Computed values

At the TASK on r2SCAN geometries level, tellurium-doped diamond (Fd-3m, 0.781% of C sites substituted, 1.4×10²¹ cm⁻³) (periodically repeated neutral impurity with 3m point symmetry, at the pure host's r2SCAN lattice constants, SOC not included) (remark: not checked against measurements; another form is close in energy, and other methods may prefer it) shows a theoretical Te p gap-level centroid, E − E$_{VBM}$ of 3.59 eV, a theoretical Te p gap-state band bottom, measured from the valence-band maximum of 3.28 eV, a theoretical top of the Te p level in the gap, above the valence band edge of 3.79 eV, a Te p gap-state occupancy of 100 % and a share on Te of the Te p level in the gap of 34 %.